First-principles data

ScBr2I (C2/m) by LDA (remark: doubtful: it includes the strain energy of another functional's geometry) → ΔHf -1.92 eV/atom
Mo4W5 (C2/m), -3% biaxial strain in the (001) plane by r2SCAN → average DOS within approximately ±0.2 eV of the Fermi level 0.482 states/eV per atom, energy relative to the unstrained structure 52.95 meV atom⁻¹, avg. in-plane stress (+ = tension) -18.25 GPa